With GGA-PBEsol, we obtain for a Ce dopant on a Sr site in tetragonal strontium titanium oxide (1 out of 8) a unit-cell parameter a of 5.477 Å, a unit cell dimension c of 7.823 Å, an average nearest-neighbor distance at the 12-coordinate dopant site of 2.691 Å and a relative change in mean atomic volume of -0.194 %.
With r2SCAN meta-GGA, we obtain for a neutral Cu vacancy (next to 6 Co, 2 Cu and 4 Ni) in Co5Ni3Cu2 (No. 6) (pure-element reservoirs, 40-atom supercell) a defect formation enthalpy ΔH_f of 1.26 eV.
Calculations on CsK2At3 (No. 164) with GGA-PBEsol yield a volume per atom of 50.4 Å³/atom.
Calculations on YSc2H3I6 (Cm) with mBEEF (remark: doubtful: it includes the strain energy of another functional's geometry) yield an excess enthalpy over a mechanical mixture of R3m ScHI2 and R3m YHI2 of 7.177 meV atom⁻¹.
With PET-MAD-S 1.6 (machine-learned potential), we obtain for ZrTl2Ga (No. 69) an arithmetic mean of the Voigt and Reuss shear moduli of 35.39 GPa, a Hill Young's modulus E_H of 91.17 GPa, a second-order elastic constant C11 of 115.0 GPa, a second-order elastic constant C12 of 67.64 GPa, a second-order elastic constant C13 of 42.07 GPa and a second-order elastic constant C33 of 115.0 GPa.
Calculations on CdHg2Zn2Se5 (R3m) with PET-MAD-S 1.6 (machine-learned potential) yield a second-order elastic constant C44 of 16.05 GPa, a ν_H of 0.341, an aggregate compressional wave velocity V_P of 3.413 km/s, an isotropic aggregate V_S of 1.675 km/s and an elastic-constant Debye temperature T_D of 187.4 K.
With r2SCAN meta-GGA, we obtain for a neutral Ni antisite on the Pd site in ScPdNiGa (No. 216) (supercell of 32 atoms) an average outward displacement of the defect's nearest neighbors of -0.065 Å and a max. displacement of host atoms of 0.078 Å.
With EV93, we obtain for CoNiCuSi (No. 216) an electronic DOS in a window of about ±0.4 eV centered on the Fermi energy of 0.608 states/eV per atom and a degree of spin polarisation around E_F of -1.26 %.
With DFT-LDA, we obtain for NbC (P-6m2) an electronic DOS in a window of about ±0.4 eV centered on the Fermi energy of 0.763 states/eV per atom.
With r2SCAN+SOC, we obtain for a S dopant on a N site in Zr4RuN2 (No. 63) (1 out of 8) (remark: doubtful: it includes the strain energy of another functional's geometry) a substitution energy E_sub of 0.88 eV.
With r2SCAN meta-GGA, we obtain for a W dopant on a Zn site in stannite CZGS (No. 121) (1 out of 4) (remark: doubtful: the moment doesn't fit the electron count, so bands are partly filled on this k-mesh) a net magnetic moment of the simulation cell (spin only) of 1.091 μ_B and a max. atomic spin moment m_s of 0.584 μ_B.
With GGA-PBEsol, we obtain for a neutral Sn vacancy (site 1 of 2) in SnGe7 (No. 6) (supercell of 32 atoms) an electronic DOS in a window of about ±0.4 eV centered on the Fermi energy of 0.196 states/eV per atom.